At the SCAN+rVV10 level, a (100)-oriented surface of Th2NSbO [I-4m2] (6.0 Å film) shows an E_vac − EF of 2.72 eV.
At the hybrid DFT (HSE06) level, HfFeNiSi2 [I-4m2] shows a DOS within ~0.4 eV of EF of 0.305 states/eV per atom.